Computed values

Ta4SrO11 in P6_322, No. 182, Fe substituting for Ta (Fe_Ta) (site 2 of 2), on 1 of 8 sublattice sites by TPSS (remark: doubtful: it includes the strain energy of another functional's geometry) => energy of substitution 7.8 eV
MgPSe3 in R-3, No. 148, two-dimensional crystal, number of layers: 3 by HSEsol => calculated minimum vertical band gap 2.980 eV
AgCu3Al12 in Fmmm, Pd substituting for Cu (next to 4 Ag and 8 Al), 1 in 6 by GGA-PBEsol (remark: doubtful: it relaxed to a cell whose proportions differ from the given one's by over 8%) => energy of substitution -1.3 eV
Ga3ZnAu4Ba2 in C222, No. 21, Si substituting for Ga (Si_Ga) (4-fold site), on 1 of 9 sublattice sites by r²SCAN => N(E) within ~0.4 eV of E_F 0.463 states/eV per atom
Bi3Mg4Cs in P4/mmm, No. 123, Zn substituting for Mg (Zn_Mg), on 1 of 16 sublattice sites by r2SCAN+rVV10+SOC => energy of substitution 0.9 eV
Mo3Ta3S5NSe6, two-dimensional crystal, mid pair by HSE (remark: doubtful: it includes the strain energy of another functional's geometry) => defect–defect interaction energy (negative if attractive) -0.624 eV
Ti3MgC in Pm-3m, No. 221, neutral C vacancy (V_C), relative to the pure elements, supercell of 40 atoms by PET-OMat-S (machine-learned potential) => E_form 2.6 eV
Ga4Pd3Pt in R3, No. 146, In substituting for Pd (In_Pd), on 1 of 12 sublattice sites by GGA-PBEsol => N(E) within ~0.4 eV of E_F 0.203 states/eV per atom